Computed values

When Hf3Zr2Pt3 (P63/mcm) is calculated with DFT-r2SCAN, the volume-specific absorption cross-section σ_abs/V of a small sphere in H₂O (400–700 nm) is 15 μm²/μm³ and the volume-specific absorption cross-section σ_abs/V of a small sphere in H₂O (700–1350 nm) is 4.7 μm²/μm³.